wurtzite AlN (P6_3mc, no. 186), zinc–magnesium defect pair (Zn_Al–Mg_Al), charge 0, spin 1, about Cs symmetry, nucleus: Al with 4 N at 1.84 to 1.92 Å, 3.84 Å from the atom with the most spin, mean of 2 alike by DD-PBE0 on HSE06 geometries (remark: the isotropic part lacks core polarization) -> isotropic ²⁷Al hyperfine coupling a -12.1 MHz, axial ²⁷Al hyperfine coupling b (A∥ = a + 2b) 0.56 MHz
alpha-Al2O3 (R-3c), interstitial Ta, charge +1, spin 1, about S6 symmetry, nucleus: Al with 6 O at 1.85 to 1.98 Å, 5.15 Å from the atom with the most spin, mean of 6 alike by r²SCAN on HSE06 geometries (remark: the isotropic part lacks core polarization) -> isotropic ²⁷Al hyperfine coupling a 0.68 MHz, axial ²⁷Al hyperfine coupling b (A∥ = a + 2b) 0.19 MHz
HfZrO4 (Pc, no. 7), fluorine–aluminum defect pair (F_O–Al_Zr), polar orthorhombic phase, Hf and Zr in alternate (001) planes, charge -1, spin 1/2, on the O site with 1 Hf and 2 Zr at a mean 2.11 Å, about C1 symmetry, nucleus: Al with 5 O at 1.90 to 1.98 Å and 1 F at 1.93 Å, part of the defect, 3.95 Å from the atom with the most spin by HSE (remark: the isotropic part lacks core polarization) -> isotropic ²⁷Al hyperfine coupling a -0.56 MHz, axial ²⁷Al hyperfine coupling b (A∥ = a + 2b) -0.26 MHz